{"compound": "germanium phosphide", "system": "2D form", "method": "DFT-PBEsol", "E_vac − E_CBM [eV]": 4.5}
{"compound": "MgV2O4", "space_group": "P3m1", "system": "Mn substituting for V (site 6 of 6), 1 in 12", "method": "PBEsol+DMFT", "largest screened d-shell local moment in the paramagnetic phase [Bohr magnetons]": 4.784, "largest instantaneous d-shell magnetic moment [Bohr magnetons]": 4.807}
{"compound": "Ca5Pb3 (10-11)", "space_group": "P63/mcm, hexagonal", "system": "13.0-Å-thick slab", "method": "HSE12s", "density of states within about 0.2 eV of the Fermi energy [states/eV per atom]": 0.376}
{"compound": "MnCr2Se4", "space_group": "P-1, triclinic", "method": "DFT-r2SCAN", "largest atomic spin magnetic moment [Bohr magnetons]": 4.075}
{"compound": "Ca6YSe8", "space_group": "Fm-3m, cubic", "system": "neutral interstitial H atom, 30-atom cell, chemical potentials of the pure elements", "method": "DFT-HSE06", "remark": "doubtful: it includes the strain energy of another functional's geometry", "formation energy [eV]": -0.8}
{"compound": "WRhPt3Ni (110)", "space_group": "Cmcm, orthorhombic", "system": "8.1-Å-thick slab", "method": "AM05", "remark": "doubtful: it includes the strain energy of another functional's geometry", "specific surface energy [J m⁻²]": 2.7}
{"compound": "manganese(II) oxide", "space_group": "P-62m, hexagonal", "method": "SOGGA11", "magnetic moment [Bohr magnetons per atom]": 2.3}
{"compound": "Al2NP", "space_group": "P-4m2, tetragonal", "system": "C incorporated on the N sublattice, 1-in-8 replacement", "method": "SCAN+rVV10", "remark": "doubtful: it includes the strain energy of another functional's geometry", "substitution energy E_sub [eV]": 3.1}
{"compound": "TaNb2", "space_group": "Cmmm, orthorhombic", "method": "DFT-PBEsol", "E_form [eV/atom]": 0.0}
{"compound": "Mg2Pd2Pt4B", "space_group": "I4/mmm, tetragonal", "method": "PET-OMat-S (machine-learned potential)", "transverse wave speed c_T in a polycrystalline solid [km/s]": 2.124, "Debye temperature from elastic constants [K]": 288.5}
{"compound": "YSc2S3", "space_group": "P-3m1", "system": "neutral Y vacancy, 24-atom cell", "method": "DFT-HSE06", "density of states within about 0.4 eV of the Fermi energy [states/eV per atom]": 0.365}
{"compound": "Ag4SbSe4 (110)", "space_group": "C2/m, monoclinic", "system": "11.0-Å-thick slab", "method": "DFT-PBEsol", "vacuum work function [eV]": 5.3}
{"compound": "ordered Ta0.5Nb2.5Ir", "space_group": "P-4m2, tetragonal", "system": "neutral Nb-on-Ir antisite defect, 32-atom cell, chemical potentials of the pure elements", "method": "DFT-r2SCAN", "formation energy [eV]": 2.1}
{"compound": "beta-indium monoselenide", "system": "Ir incorporated on the Se sublattice, 1-in-16 replacement", "method": "mBEEF", "largest atomic spin magnetic moment [Bohr magnetons]": 0.294}
{"compound": "Pb5CdSe3Te3", "space_group": "Pmm2, orthorhombic", "system": "neutral Te vacancy (site 3 of 3), 24-atom cell, chemical potentials of the pure elements", "method": "vdW-DF-cx", "remark": "doubtful: it includes the strain energy of another functional's geometry", "formation energy [eV]": 2.3}
{"compound": "Pd5BiAs", "space_group": "P4/mmm", "system": "neutral Bi-on-Pd antisite (11-fold site), 28-atom cell", "method": "optB88-vdW", "density of states within about 0.4 eV of the Fermi energy [states/eV per atom]": 0.532}